According to r2SCAN, the (101̄1) face of Hf₃GeN₂ in P6₃/mmc has a surface energy σ of 1.79 J m-2.

According to r2SCAN, the (101) face of HfFeCo in Imma has a surface energy σ of 2.66 J m-2.

At the r2SCAN level, the (010) surface of TlAlAs2S5 in P1 shows a surface energy σ of 0.11 J m-2.

At the r2SCAN level, the (10-12) surface of Sc2Re3Os in P63/mmc shows a surface energy σ of 2.68 J m-2.